Within r2SCAN+rVV10, tetragonal RbNaO in P4/nmm is found to have an E_f of -1.28 eV per atom.

Within rev-vdW-DF2, hexagonal InGe₂Cl₆F in P-6m2 is found to have an E_f of -1.13 eV per atom.

orthorhombic PtBeSi in Pnma was studied in PBE, where its E_f equals -0.52 eV per atom.

Within r2SCAN+rVV10, rhombohedral SrBi₂O₄ in R-3m is found to have an E_f of -1.83 eV per atom.

Within r2SCAN+rVV10, cubic Cs₃Ga₃As₄O₁₂ in P-43m is found to have an E_f of -1.80 eV per atom.

Within r2SCAN+rVV10, Zr3Mo2TeS9 in P312 is found to have an E_f of -1.39 eV per atom.

Within r2SCAN, MgCdGeSe4 in Pnma is found to have an E_f of -0.77 eV per atom.

Within r2SCAN+rVV10, tetragonal LuOBr in P4/nmm is found to have an E_f of -3.18 eV per atom.

Y2Os3Be in R-3m was studied in PBEsol, where its E_f equals -0.23 eV per atom.

monoclinic Pt₁₃In₉ in C2/m was studied in r2SCAN, where its E_f equals -0.53 eV per atom.

Ni3InSnS2 in R-3m was studied in r2SCAN, where its E_f equals -0.45 eV per atom.

orthorhombic CsRuHgAs in Cmcm was studied in r2SCAN, where its E_f equals -0.40 eV per atom.